DFT results

## solution-phase equilibrium C3H4N2 + [Sn(H2O)5]²⁺ ⇌ [Sn(C3H4N2)(H2O)3]²⁺ + 2 H2O (solvent: water), ligand, in any protonation state: imidazole
ωB97M-V/C-PCM//B3LYP-D4 with no outer waters results
remark: the same calculation in ωB97M-V/SMD missed its lab check
log10 of the binding constant at 25 °C: 6.0

## the aqueous equilibrium [Au(H2O)2]⁺ + C6H5N3 ⇌ [Au(C6H5N3)(H2O)]⁺ + H2O, ligand, in any protonation state: benzotriazole
r²SCAN-D4/SMD//B3LYP-D4 with no outer waters results
remark: the same calculation in ωB97M-V/SMD missed its lab check; the method's mean absolute error on like measurements is 8.8 log units
log10 of the binding constant at 25 °C: 11.2

## Cu(H2O)4+ + C5H8NO2- = Cu(C5H8NO2)(H2O) + 3 H2O (in aqueous solution), ligand, in any protonation state: L-prolinate
PBE0-D3(BJ)/SMD//B3LYP-D4 with no outer waters results
remark: the same calculation in ωB97M-V/SMD missed its lab check; the method's mean absolute error on like measurements is 8.8 log units
log10 of the binding constant at 25 °C: 11.9

## conversion of aqueous [Cd(H2O)7]²⁺ to [Cd(C2H4NO2)(H2O)4]⁺ with uptake of one C2H4NO2⁻ and loss of 3 H2O, ligand, in any protonation state: glycinate
PBE0-D3(BJ)/SMD//B3LYP-D4 with no outer waters results
remark: the same calculation in ωB97M-V/SMD missed its lab check; the method's mean absolute error on like measurements is 8.8 log units
log10 of the binding constant at 25 °C: 14.4